Simulation summary

formula & space group & system & functional & remark & result \\
\hline
iridium (211) substrate carrying an adsorbed layer of atomic aluminum & - & slab cell with a surface area of 1.09 nm² & rev-vdW-DF2 & lies above a mixture of thinner and denser layers in rev-vdW-DF2 & work function for an areal density of 9.1 adsorbates per nm² 4.52 eV; mean Bader charge per adsorbate at 9.1 per nm² 1.31 e; work function for an areal density of 11.9 adsorbates per nm² 4.35 eV; work function for an areal density of 12.8 adsorbates per nm² 4.34 eV; mean Bader charge per adsorbate at 12.8 per nm² 1.18 e \\
adlayer of atomic Ru on Ru(10-11) & - & slab cell with a surface area of 0.93 nm² & rev-vdW-DF2 & lies above a mixture of thinner and denser layers in rev-vdW-DF2 & work function for an areal density of 11.9 adsorbates per nm² 4.99 eV; mean Bader charge per adsorbate at 11.9 per nm² -0.05 e \\
CHC adlayer on the Rh(111) surface & - & slab cell with a surface area of 1.01 nm² & rev-vdW-DF2 & - & work function for an areal density of 1.0 adsorbates per nm² 5.21 eV; mean Bader charge per adsorbate at 1.0 per nm² -0.52 e; work function for an areal density of 2.0 adsorbates per nm² 5.00 eV; mean Bader charge per adsorbate at 2.0 per nm² -0.52 e; work function for an areal density of 3.0 adsorbates per nm² 4.79 eV; mean Bader charge per adsorbate at 3.0 per nm² -0.52 e \\
pristine Cu(100) surface & - & 1.01 nm² slab cell & rev-vdW-DF2//r2SCAN+rVV10 & - & WF 4.76 eV \\
adlayer of atomic Mo on Mo(321) & - & slab cell with a surface area of 1.11 nm² & rev-vdW-DF2 & lies above a mixture of thinner and denser layers in rev-vdW-DF2 & work function for an areal density of 3.6 adsorbates per nm² 4.35 eV; mean Bader charge per adsorbate at 3.6 per nm² -0.12 e; work function for an areal density of 7.2 adsorbates per nm² 4.32 eV; mean Bader charge per adsorbate at 7.2 per nm² -0.11 e; work function for an areal density of 9.0 adsorbates per nm² 4.34 eV; mean Bader charge per adsorbate at 9.0 per nm² -0.09 e \\
hydrogen adatom layer on (110)-oriented tetragonal-phase MoSi2 with Mo/Si surface termination & - & slab cell with a surface area of 1.25 nm² & rev-vdW-DF2 & - & work function for an areal density of 8.0 adsorbates per nm² 5.41 eV; mean Bader charge per adsorbate at 8.0 per nm² -0.35 e; work function for an areal density of 11.2 adsorbates per nm² 4.95 eV; mean Bader charge per adsorbate at 11.2 per nm² -0.38 e; work function for an areal density of 13.6 adsorbates per nm² 4.68 eV; mean Bader charge per adsorbate at 13.6 per nm² -0.40 e \\
BH adlayer on the W(110) surface & - & slab cell with a surface area of 1.14 nm² & rev-vdW-DF2 & lies above a mixture of thinner and denser layers in rev-vdW-DF2 & work function for an areal density of 2.6 adsorbates per nm² 5.04 eV; mean Bader charge per adsorbate at 2.6 per nm² -0.63 e; work function for an areal density of 10.5 adsorbates per nm² 5.24 eV; mean Bader charge per adsorbate at 10.5 per nm² -0.43 e \\
rearranged form of bare C54-TiSi2(001), after adsorbing 23.0 H per nm² & - & 1.57 nm² slab cell & RPBE//r2SCAN+rVV10 & a rebuilt layer, which a real surface needn't reach & WF 4.00 eV; change in surface work function compared with the surface before modification -0.30 eV \\
CoSi2 & Fm-3m & free-standing 3.1 nm thick (100) film, 23 atomic layers, both faces Si-terminated & PBEsol on rescaled r2SCAN geometries & this method missed its lab check on elements' work functions & work function Φ 4.79 eV \\